First-principles data

B3LYP-D4/C-PCM with no outer waters predicts that [CoF2(OH)(H2O)3] dissolved in water (octahedral coordination, spin singlet) (remark: a closed shell was kept, though an open one is lower) has a d(Co–F) of 1.850 angstrom, a Co–O distance to the hydroxido ligand of 1.844 angstrom, a shortest cobalt–water bond length of 1.940 angstrom and a longest Co–O(H2O) bond of 2.004 angstrom.